First-principles data

Q: What does DFT (r2SCAN) give for Zn 2p core-level photoemission in orthorhombic InZn2PN4 (space group Pmn2_1) (reference: zinc, in space group 194)?
A: The binding energy from the valence band top is 1020.37 eV, the binding energy shift is -1.43 eV, the initial state part of the shift is -2.88 eV and the screening part of the shift is 1.45 eV.

Q: What does hybrid DFT (HSE06) give for Ca 2p3/2 core-level photoemission in monoclinic V3CaO8 (space group C2/m)?
A: The binding energy from the valence band top is 343.61 eV.

Q: What does hybrid DFT (HSE06) give for Cu 2p3/2 core-level photoemission in orthorhombic InCu3BaS4 (space group Ama2)?
A: The binding energy from the valence band top is 929.74 eV.

Task: estimate the hybrid DFT (HSE06) result for the Cl 2p3/2 core level of BiGaTeCl4 (space group I-4).
Answer: binding energy from the valence band top 196.94 eV

Q: What does DFT (r2SCAN) give for O 1s core-level photoemission in monoclinic GaIn7O12 (space group C2/c) (reference: IrO2, in space group 136)?
A: The binding energy from the valence band top is 527.96 eV, the binding energy shift is -2.04 eV, the initial state part of the shift is -3.37 eV and the screening part of the shift is 1.34 eV.

Task: estimate the r2SCAN+U result for the O 1s core level of ilmenite NiTiO3 (space group R-3).
Answer: binding energy from the valence band top 528.06 eV

Task: estimate the DFT (r2SCAN) result for Cs 3d core-level photoemission in orthorhombic CsH2PO2 (space group Pnma) (reference: caesium, in space group 229).
Answer: binding energy from the valence band top 722.78 eV, binding energy shift -3.82 eV, initial state part of the shift -5.62 eV and screening part of the shift 1.80 eV

Q: What does DFT (r2SCAN) give for Si 2p core-level photoemission in C40 CrSi2 (reference: silicon, in space group 227)?
A: The binding energy from the valence band top is 99.60 eV, the binding energy shift is 0.81 eV, the initial state part of the shift is 0.93 eV and the screening part of the shift is -0.11 eV.

Q: What does hybrid DFT (HSE06) give for O 1s core-level photoemission in hexagonal Li2O2?
A: The binding energy from the valence band top is 529.43 eV.

Task: estimate the DFT (r2SCAN) result for the Al 2p core level of Sr3AlAs3 (space group Cmce) (reference: aluminium, in space group 225).
Answer: binding energy from the valence band top 72.74 eV, binding energy shift 0.04 eV, initial state part of the shift -0.61 eV and screening part of the shift 0.64 eV

Task: estimate the hybrid DFT (HSE06) result for O 1s core-level photoemission in benitoite-type BaSi4O9.
Answer: binding energy from the valence band top 528.10 eV

Task: estimate the DFT (r2SCAN) result for Ti 2p core-level photoemission in rhombohedral TiBaO3 (reference: titanium, in space group 194).
Answer: binding energy from the valence band top 455.27 eV, binding energy shift 1.47 eV, initial state part of the shift -0.32 eV and screening part of the shift 1.79 eV

Task: estimate the DFT (r2SCAN) result for the Ge 3d core level of orthorhombic GeS (space group Pnma) (reference: germanium, in space group 227).
Answer: binding energy from the valence band top 29.92 eV, binding energy shift 0.56 eV, initial state part of the shift 0.03 eV and screening part of the shift 0.53 eV

Q: What does DFT (r2SCAN) give for S 2p core-level photoemission in tetragonal CuBS2 (space group I-42d) (reference: 2H-TaS2, in space group 194)?
A: The binding energy from the valence band top is 162.89 eV, the binding energy shift is 2.08 eV, the initial state part of the shift is 1.35 eV and the screening part of the shift is 0.73 eV.

Task: estimate the DFT (r2SCAN) result for the Au 4f core level of Au2S (space group Pn-3m) (reference: gold, in space group 225).
Answer: binding energy from the valence band top 83.28 eV, binding energy shift -0.72 eV, initial state part of the shift -1.62 eV and screening part of the shift 0.91 eV

Task: estimate the hybrid DFT (HSE06) result for Au 4f7/2 core-level photoemission in monoclinic Ru2AuO3F6 (space group Cm).
Answer: binding energy from the valence band top 81.20 eV